γ-TiCu, (100) surface plane, 4.7-Å-thick slab; SevenNet-l3i5 (machine-learned potential); E<sub>surf</sub>: 1.84 J/m²
wurtzite BP (P63mc), (10-10) surface, 8.3 Å film; TPSS; electron affinity χ: 4.37 eV
KNaMg<sub>2</sub>As<sub>2</sub> (P4mm), neutral missing K atom (VK), simulation box of 24 atoms; HSEsol; calculated maximum bandgap in the neighbourhood of the Fermi energy: 1.476 eV; calculated energy gap between occupied and unoccupied states: 0.000 eV; max. atomic spin moment m<sub>s</sub>: 0.115 μB
TaNbC2 (P-6m2), neutral Nb-on-Ta antisite, 32-atom cell; LDA; average outward relaxation of the first-neighbor shell around the defect: 0.010 Å; greatest distance moved by any host atom: 0.013 Å
ω-WB<sub>2</sub>, neutral missing B atom (VB) (site 3 of 3), 48-site supercell, μ_B at the B-rich limit; r²SCAN; E<sub>form</sub>: -0.19 eV
KO3Cl phase II (R3m); GGA-PBEsol; total (electronic + ionic) dielectric constant: 5.8; vs experiment: KO3Cl (P21/m): static permittivity 5.1 (293 K)
ordered Hf<sub>0.5</sub>Ti<sub>0.5</sub>Te<sub>2</sub> (P-3m1), Bi substituting for Hf (BiHf), sublattice concentration 1/4; PBE+D3(BJ); DOS near E<sub>F</sub> (about ±0.4 eV): 0.463 states/eV per atom
Sn<sub>2</sub>Pb<sub>2</sub>SeS<sub>3</sub> (P4/mmm); GGA-PBE; density: 6.412 g/cm^3; average distance from each atom to its closest neighbor: 2.987 Å; a-axis lattice constant: 5.987 Å; unit-cell edge length c: 5.974 Å; avg. distance from Pb to its 6 NNs: 2.991 Å; avg. distance from Sn to its 6 NNs: 2.991 Å
MgZn5O6 (P3m1); GGA-PBEsol; calculated maximum bandgap in the neighbourhood of the Fermi energy: 0.931 eV; calculated energy gap between occupied and unoccupied states: 0.931 eV
RuNiSi<sub>2</sub> (P4/mmm), (110) surface plane, 4.1-Å-thick slab; GGA-PBE; DOS near E<sub>F</sub> (about ±0.2 eV): 0.449 states/eV per atom
CaHgF<sub>4</sub> (Cmmm), (010) surface plane, 11.1-Å-thick slab; GGA-PBEsol; electron affinity χ: 5.12 eV
BiSbSe<sub>2</sub>I<sub>2</sub> (P2<sub>1</sub>/m); PBE+D3(BJ); electron effective mass: 0.28 m_e
ordered In<sub>0.5</sub>Ga<sub>0.5</sub>N (P3m1), neutral interstitial Ga (Ga<sub>i</sub>), pure-element reservoirs, 36-atom supercell; LDA (remark: doubtful: it includes the strain energy of another functional's geometry); E<sub>form</sub>: 4.97 eV
WMo2S6 (Cm); HSE06@PBE; calculated minimum vertical band gap: 1.955 eV
CoCu (P6<sub>3</sub>/mmc); PET-OMat-S (machine-learned potential); formation energy: 0.14 eV atom⁻¹
PdSe2 (Pa-3), Au substituting for Pd, 1 in 8; GGA-PBEsol; DOS near E<sub>F</sub> (about ±0.4 eV): 0.560 states/eV per atom
ordered Sc<sub>0.5</sub>Al<sub>0.5</sub>N (R-3m), (11-20) surface plane, 6.1-Å-thick slab; PET-MAD-S 1.6 (machine-learned potential); E<sub>surf</sub>: 2.72 J/m²
PdSeS (Pca21), (100) surface, 11.4 Å film; GGA-PBEsol; work function: 5.13 eV
ordered W<sub>0.5</sub>Mo<sub>0.5</sub>B<sub>2</sub> (R3m); GGA-PBE; DOS near E<sub>F</sub> (about ±0.4 eV): 0.278 states/eV per atom
KYC<sub>4</sub> (C2/m), (010) surface plane, 7.7-Å-thick slab; GGA-PBE; electron affinity χ: 3.04 eV
ilmenite NaSbO<sub>3</sub> (R-3), (11-20) surface plane, 5.3-Å-thick slab; LDA (remark: doubtful: it includes the strain energy of another functional's geometry); E<sub>surf</sub>: 1.13 J/m²
(100)-oriented orthorhombic LiAlBr₄ surface (Cmmm), 8.4-Å-thick slab; GGA-PBEsol; E<sub>surf</sub>: 0.36 J/m²
Fe<sub>3</sub>Co (Cmmm), (010) surface plane, 4.0-Å-thick slab; GGA-PBEsol; work function: 3.85 eV
IrCS<sub>4</sub> (P2<sub>1</sub>/c), (010) surface plane, 8.5-Å-thick slab; WC (remark: doubtful: it includes the strain energy of another functional's geometry); E<sub>surf</sub>: 0.71 J/m²
CsTlPb2F6 (R3), neutral Pb vacancy (site 2 of 2), 30-atom cell, from the pure elements; PET-MAD-S 1.6 (machine-learned potential); E<sub>form</sub>: 4.08 eV
Si8C5Ge3 (P-4), B substituting for C (site 4 of 4), 1 in 10; TPSS (remark: doubtful: it includes the strain energy of another functional's geometry); substitutional energy: 0.26 eV
zinc-blende GaAs, neutral missing As atom (VAs), simulation box of 32 atoms; r²SCAN (remark: doubtful); net spin magnetisation per cell: 0.330 μB; max. atomic spin moment m<sub>s</sub>: 0.027 μB
trigonal Zn₄SSeTe₂ (P3m1), neutral missing Zn atom (VZn) (next to 3 S and 1 Te), pure-element reservoirs, 32-atom supercell; PET-OMat-S (machine-learned potential); E<sub>form</sub>: 2.18 eV
TaWS<sub>4</sub> (Cm), nanosheet, layer count 2; PBE+D3(BJ); work function: 5.84 eV
monoclinic ZrO<sub>2</sub>, (010) surface plane, 10.5-Å-thick slab; rev-vdW-DF2; ionization potential: 3.93 eV
MgZrInC (P-6m2), neutral Zr vacancy, 32-atom cell, from the pure elements; r²SCAN; E<sub>form</sub>: 5.72 eV
ordered CoGe<sub>0.5</sub>Si<sub>0.5</sub> (P2<sub>1</sub>), (001) surface plane, 4.6-Å-thick slab; PET-OMat-S (machine-learned potential); E<sub>surf</sub>: 1.72 J/m²